| formula | symmetry | system | theory | remark | result |
|---|---|---|---|---|---|
| Ca4Si2O7F2 | P21/c | O vacancy, site 4e at 0.3 0.54 0.84, in the growth that favours it most | r²SCAN with HSE06 band edges | further charges may be stable | defect formation energy of the +1 charge state for EF at the valence band edge -2.22 eV; defect formation energy of the 0 charge state for EF at the valence band edge 1.06 eV |
| Sc2Ni2Sn | P4/mbm, No. 127 | point defect V_{Sc}^{×}, Sc-rich | DFT (r2SCAN) | ends as Ni on Sc's site beside a vacancy of Ni | unrelaxed defect formation energy 3.59 eV; change in net magnetic moment 0.0 μB |
| Cu2CdSiS4 | Pmn21, No. 31 | point defect Mg_{Cu}, in the growth that favours it most | r²SCAN with HSE06 band edges | further charges may be stable | defect formation energy of the +1 charge state for EF at the valence band edge -0.36 eV; defect formation energy of the 0 charge state for EF at the valence band edge 1.94 eV; defect formation energy of the -1 charge state for EF at the valence band edge 4.75 eV |
| CoCu3Al4(104) surface | P4/mmm, No. 123 | terminated by CoCu3Al4 over CoCu3Al4 | DFT (r2SCAN) | - | WF 4.6 eV |
| Bi2Si2O7 | C2/m, No. 12 | point defect Bi_{i}, in the growth that favours it most | r²SCAN with HSE06 band edges | further charges may be stable | defect formation energy of the +3 charge state for EF at the valence band edge -2.59 eV; defect formation energy of the +2 charge state for EF at the valence band edge -0.94 eV; defect formation energy of the +1 charge state for EF at the valence band edge 0.28 eV |
| Fe6GaSi | P4/mmm | (101) surface, ending in half a plane of Fe over 2 Fe and GaSi | DFT (r2SCAN) | - | WF 3.9 eV |
| Ba4TiSb4 | P42/nmc | Nb on Ti's site | r²SCAN+rVV10 with HSE06 band edges | - | (0/+1) thermodynamic transition level above the valence band edge 0.88 eV; (0/+1) thermodynamic transition level below the conduction band edge 0.20 eV |
| BaLa2PtO5 | P4/mbm, No. 127 | point defect N_{O}, site 8k at 0.36 0.86 0.25 | r²SCAN with HSE06 band edges | - | number of unpaired electrons per defect of charge +1 2; number of unpaired electrons per defect of charge 0 1; number of unpaired electrons per defect of charge -1 0.00 |